DFT results

formula, symmetry, case, method, remark, result
ordered Cd0.375Zn0.625S, #156, "ε_[1-100] = +3%, uniaxial", HSEsol, -, calculated smallest direct gap 2.175 eV
behierite (BTaO4), -, -, MACE-MPA-0 (machine-learned potential), -, bulk modulus 262 GPa
La2O2Se (lanthanum oxyselenide), #164, -, PBEsol, doubtful, mean electron effective mass 0.85 electron masses
B2 TiRu, -, external pressure of 6 GPa, PBE, -, density of states within about 0.2 eV of the Fermi level 0.256 states/eV per atom; mean Fermi velocity 7.291 10⁵ m/s